{"compound": "free-standing (111) slab of polar orthorhombic (Pca21) ZrO₂ with 5 cation layers", "system": "polarization along c, H₂O adsorbed on both sides, 1 per side per 46 Å² surface cell", "method": "r2SCAN+rVV10", "remark": "not checked against measurements; it may have no barrier to the lower form; only metastable", "Δd_1,2/d_bulk (cation layers counted from the positive-polarization face) [%]": -1.3, "Δd_2,3/d_bulk (cation layers counted from the positive-polarization face) [%]": 0.9, "Δd_3,4/d_bulk (cation layers counted from the positive-polarization face) [%]": 1.0, "Δd_4,5/d_bulk (cation layers counted from the positive-polarization face) [%]": 0.5}
{"compound": "a free-standing (111) film of 5 cation layers cut from monoclinic (P21/c) Hf0.5Zr0.5O2", "system": "Hf and Zr in alternate planes, with 2 × (O replaced by 2 F) on each face per 49 Å² cell", "method": "r2SCAN+rVV10", "remark": "not checked against measurements", "percent change in the distance between cation planes 1 and 2 with respect to the bulk (counting from the side with the higher vacuum level) [%]": 0.3, "percent change in the distance between cation planes 2 and 3 with respect to the bulk (counting from the side with the higher vacuum level) [%]": 0.0, "percent change in the distance between cation planes 3 and 4 with respect to the bulk (counting from the side with the higher vacuum level) [%]": 0.0, "percent change in the distance between cation planes 4 and 5 with respect to the bulk (counting from the side with the higher vacuum level) [%]": 0.6}
{"compound": "isolated slab of 6 cation layers cleaved from bulk α-Al₂O₃ (corundum, R3̄c) along the (112̄0) plane", "system": "indices based on a 4.8 × 4.8 × 13.0 Å unit cell, F substituted for 1 O per 36 Å² on each face, 2 F per O removed", "method": "r2SCAN+rVV10", "remark": "not checked against measurements", "bulk-referenced out-of-plane strain between cation planes 1 and 2 (labeled from the surface, two-face average) [%]": -0.4, "bulk-referenced out-of-plane strain between cation planes 2 and 3 (labeled from the surface, two-face average) [%]": 0.0, "bulk-referenced out-of-plane strain between cation planes 3 and 4 (labeled from the surface, two-face average) [%]": 0.0}
{"compound": "isolated TiO₂(100) slab of 7 cation layers cleaved from bulk anatase (I41/amd)", "system": "bare surfaces", "method": "r2SCAN+rVV10", "remark": "this method missed its lab check", "bulk-referenced out-of-plane strain between cation planes 1 and 2 (labeled from the surface, two-face average) [%]": -12.3, "bulk-referenced out-of-plane strain between cation planes 2 and 3 (labeled from the surface, two-face average) [%]": 8.5, "bulk-referenced out-of-plane strain between cation planes 3 and 4 (labeled from the surface, two-face average) [%]": -2.1}
{"compound": "a free-standing (112) film of 16 cation layers cut from tetragonal (P42/nmc) HfO2", "system": "indexed on a 3.6 × 3.6 × 5.2 Å cell, bare, held to its symmetry", "method": "r2SCAN+rVV10", "remark": "this method missed its lab check; keeps its phase only while its symmetry is held", "bulk-referenced out-of-plane strain between cation planes 1 and 2 (labeled from the surface, two-face average) [%]": -24.5, "bulk-referenced out-of-plane strain between cation planes 2 and 3 (labeled from the surface, two-face average) [%]": 15.6, "bulk-referenced out-of-plane strain between cation planes 3 and 4 (labeled from the surface, two-face average) [%]": -6.7, "bulk-referenced out-of-plane strain between cation planes 4 and 5 (labeled from the surface, two-face average) [%]": 2.4, "bulk-referenced out-of-plane strain between cation planes 5 and 6 (labeled from the surface, two-face average) [%]": -0.6, "bulk-referenced out-of-plane strain between cation planes 6 and 7 (labeled from the surface, two-face average) [%]": 0.1}
{"compound": "free-standing rs-AlN(100) (bulk space group Fm-3m, thickness of 12 cation layers)", "system": "bare surfaces", "method": "r2SCAN+rVV10", "remark": "this method missed its lab check", "bulk-referenced out-of-plane strain between cation planes 1 and 2 (labeled from the surface, two-face average) [%]": -1.7, "bulk-referenced out-of-plane strain between cation planes 2 and 3 (labeled from the surface, two-face average) [%]": 0.4, "bulk-referenced out-of-plane strain between cation planes 3 and 4 (labeled from the surface, two-face average) [%]": 0.0, "bulk-referenced out-of-plane strain between cation planes 4 and 5 (labeled from the surface, two-face average) [%]": 0.1, "bulk-referenced out-of-plane strain between cation planes 5 and 6 (labeled from the surface, two-face average) [%]": 0.1, "bulk-referenced out-of-plane strain between cation planes 6 and 7 (labeled from the surface, two-face average) [%]": 0.1}
{"compound": "isolated slab of 4 cation layers cleaved from bulk rutile GeO₂ (P42/mnm) along the (110) plane", "system": "double-sided adsorption, 1 NH₃ per side per (2×1) cell of 36 Å²", "method": "r2SCAN+rVV10", "remark": "not checked against measurements", "bulk-referenced out-of-plane strain between cation planes 1 and 2 (labeled from the surface, two-face average) [%]": 0.6, "bulk-referenced out-of-plane strain between cation planes 2 and 3 (labeled from the surface, two-face average) [%]": 0.5}